DD-PBE0 run on F-for-O substitution in amorphous In-Ga oxide with 1 In to every 1 Ga, fourfold oxygen site, bonds of 1.89, 1.92 and 2.20 Å to Ga and 2.16 Å to In before defect formation (remark: a learned potential made the glass; not checked against measurements; one site in one model) finished: Fermi level, counted upwards from the conduction band minimum, at which the ion takes two electrons and parts into a neutral O vacancy and a distant ion (charge +1) = 0.15 eV
HISS run on F_O defect in amorphous In₂O₃, O site originally coordinated by three In atoms at 2.09, 2.10 and 2.17 Å (remark: a learned potential made the glass; not checked against measurements; one site in one model) finished: Fermi level, counted upwards from the conduction band minimum, at which the ion takes two electrons and parts into a neutral O vacancy and a distant ion (charge +1) = 1.03 eV
DD-PBE0 run on Cl-for-O substitution in amorphous Ga-Zn oxide with 5 Ga to every 1 Zn, O site originally coordinated by three Ga atoms at 1.87, 1.93 and 1.95 Å (remark: a learned potential made the glass; not checked against measurements; one site in one model; includes a lasting rearrangement of the glass) finished: Fermi level, counted upwards from the conduction band minimum, at which the ion takes two electrons and parts into a neutral O vacancy and a distant ion (charge +1) = -0.94 eV
HSE06 hybrid DFT run on Cl on O's site in amorphous InGaZnO4, at an O site originally bonded to Ga at 1.89 Å, Ga at 1.89 Å, In at 2.20 Å (remark: a learned potential made the glass; not checked against measurements; one site in one model) finished: Fermi level, counted upwards from the conduction band minimum, at which the ion takes two electrons and parts into a neutral O vacancy and a distant ion (charge +1) = 0.22 eV
HISS run on Cl on O's site in amorphous In-Ga oxide (In:Ga = 3:1), at an O site originally bonded to Ga at 1.89 Å, Ga at 1.98 Å, In at 2.15 Å, In at 2.45 Å (remark: a learned potential made the glass; not checked against measurements; one site in one model; includes a lasting rearrangement of the glass) finished: Fermi level, counted upwards from the conduction band minimum, at which the ion takes two electrons and parts into a neutral O vacancy and a distant ion (charge +1) = 0.85 eV
HSE06 (relaxed in HSE06) run on F on O's site in amorphous Ga-Zn oxide (Ga:Zn = 1:5), at an O site originally bonded to Zn at 1.89 Å, Zn at 1.94 Å, Zn at 1.96 Å, Zn at 2.19 Å (remark: a learned potential made the glass; not checked against measurements; one site in one model) finished: Fermi level, counted upwards from the conduction band minimum, at which the ion takes two electrons and parts into a neutral O vacancy and a distant ion (charge +1) = 0.00 eV
HISS run on Cl on O's site in amorphous In-Zn oxide (In:Zn = 5:1), at an O site originally bonded to In at 2.04 Å, In at 2.11 Å, In at 2.15 Å (remark: a learned potential made the glass; not checked against measurements; one site in one model) finished: Fermi level, counted upwards from the conduction band minimum, at which the ion takes two electrons and parts into a neutral O vacancy and a distant ion (charge +1) = 0.66 eV
HSE06 (relaxed in HSE06) run on F-for-O substitution in amorphous Ga-Zn oxide with 2 Ga to every 1 Zn, O site originally coordinated by three Ga atoms at 1.87, 1.90 and 1.94 Å (remark: a learned potential made the glass; not checked against measurements; one site in one model) finished: Fermi level, counted upwards from the conduction band minimum, at which the ion takes two electrons and parts into a neutral O vacancy and a distant ion (charge +1) = -0.01 eV
r2SCAN meta-GGA run on F-for-O substitution in amorphous In-Zn oxide with 1 In to every 3 Zn, O site originally coordinated by two Zn at 1.92 and 2.15 Å and two In at 2.17 and 2.43 Å (remark: a learned potential made the glass; not checked against measurements; one site in one model) finished: Fermi level, counted upwards from the conduction band minimum, at which the ion takes two electrons and parts into a neutral O vacancy and a distant ion (charge +1) = 1.00 eV
HSE06 hybrid DFT run on F on O's site in amorphous In-Ga-Zn oxide (In:Ga:Zn = 2:3:1), mean over 3 sites with 2 In + 2 Ga around the replaced O (remark: a learned potential made the glass; not checked against measurements; some of the neutral vacancies are shallow in r2SCAN, and may ionise in a larger cell) finished: Fermi level, counted upwards from the conduction band minimum, at which the ion takes two electrons and parts into a neutral O vacancy and a distant ion (charge +1) = 0.62 eV
HISS run on Cl on O's site in amorphous In-Ga-Zn oxide (In:Ga:Zn = 2:1:2), at an O site originally bonded to Zn at 2.03 Å, Zn at 2.08 Å, In at 2.11 Å, In at 2.25 Å (remark: a learned potential made the glass; not checked against measurements; one site in one model; a lower form exists; includes a lasting rearrangement of the glass) finished: Fermi level, counted upwards from the conduction band minimum, at which the ion takes two electrons and parts into a neutral O vacancy and a distant ion (charge +1) = 0.33 eV
DD-PBE0 run on F-for-O substitution in amorphous In-Zn oxide with 2 In to every 1 Zn, O site originally coordinated by three In at 2.11, 2.14 and 2.16 Å and one Zn at 2.39 Å (remark: a learned potential made the glass; not checked against measurements; one site in one model) finished: Fermi level, counted upwards from the conduction band minimum, at which the ion takes two electrons and parts into a neutral O vacancy and a distant ion (charge +1) = 1.09 eV
HISS run on chlorine substituting for oxygen in amorphous indium gallium zinc oxide (In:Ga:Zn = 1:3:6), fourfold-coordinated O site, originally 1.85 Å from Ga, 1.96 and 2.05 Å from two Zn, 2.63 Å from In (remark: a learned potential made the glass; not checked against measurements; one site in one model) finished: Fermi level, counted upwards from the conduction band minimum, at which the ion takes two electrons and parts into a neutral O vacancy and a distant ion (charge +1) = 0.21 eV
HSE06 hybrid DFT run on Cl on O's site in amorphous In-Ga-Zn oxide (In:Ga:Zn = 2:1:1), at an O site originally bonded to Ga at 1.83 Å, Ga at 1.84 Å, Zn at 2.03 Å (remark: a learned potential made the glass; not checked against measurements; one site in one model) finished: Fermi level, counted upwards from the conduction band minimum, at which the ion takes two electrons and parts into a neutral O vacancy and a distant ion (charge +1) = 0.15 eV
HSE06 hybrid DFT run on chlorine substituting for oxygen in amorphous indium gallium zinc oxide (In:Ga:Zn = 1:1:4), mean across sites (remark: a learned potential made the glass; not checked against measurements; the sites that gave a value needn't be typical) finished: Fermi level, counted upwards from the conduction band minimum, at which the ion takes two electrons and parts into a neutral O vacancy and a distant ion (charge +1) = 0.30 eV
HSE06 (relaxed in HSE06) run on fluorine substituting for oxygen in amorphous indium gallium zinc oxide (In:Ga:Zn = 2:1:3), first shell of the O site before the defect is introduced: Ga at 1.87 Å, Zn at 1.97, 2.02 and 2.20 Å (remark: a learned potential made the glass; not checked against measurements; one site in one model) finished: Fermi level, counted upwards from the conduction band minimum, at which the ion takes two electrons and parts into a neutral O vacancy and a distant ion (charge +1) = 0.93 eV
DD-PBE0 run on F-for-O substitution in amorphous In-Zn oxide with 1 In to every 1 Zn, original O-site coordination: 1 Zn + 2 In at 1.95, 2.05 and 2.11 Å, respectively (remark: a learned potential made the glass; not checked against measurements; one site in one model; includes a lasting rearrangement of the glass) finished: Fermi level, counted upwards from the conduction band minimum, at which the ion takes two electrons and parts into a neutral O vacancy and a distant ion (charge +1) = 0.50 eV
DD-PBE0 run on F on O's site in amorphous In-Ga-Zn oxide (In:Ga:Zn = 1:4:1), at an O site originally bonded to Ga at 1.81 Å, Ga at 1.87 Å, Zn at 1.94 Å (remark: a learned potential made the glass; not checked against measurements; one site in one model) finished: Fermi level, counted upwards from the conduction band minimum, at which the ion takes two electrons and parts into a neutral O vacancy and a distant ion (charge +1) = -0.24 eV
r2SCAN meta-GGA run on Cl-for-O substitution in amorphous Ga-Zn oxide with 1 Ga to every 1 Zn, original O-site coordination: 1 Ga + 2 Zn at 1.79, 1.90 and 1.95 Å, respectively (remark: a learned potential made the glass; not checked against measurements; one site in one model) finished: Fermi level, counted upwards from the conduction band minimum, at which the ion takes two electrons and parts into a neutral O vacancy and a distant ion (charge +1) = -0.10 eV
DD-PBE0 run on fluorine substituting for oxygen in amorphous indium gallium zinc oxide (In:Ga:Zn = 1:3:2), mean across sites (remark: a learned potential made the glass; not checked against measurements) finished: Fermi level, counted upwards from the conduction band minimum, at which the ion takes two electrons and parts into a neutral O vacancy and a distant ion (charge +1) = -0.24 eV
HISS run on fluorine substituting for oxygen in amorphous indium gallium zinc oxide (In:Ga:Zn = 1:2:1), O site originally coordinated by three Ga atoms at 1.82, 1.85 and 2.09 Å (remark: a learned potential made the glass; not checked against measurements; one site in one model) finished: Fermi level, counted upwards from the conduction band minimum, at which the ion takes two electrons and parts into a neutral O vacancy and a distant ion (charge +1) = -0.02 eV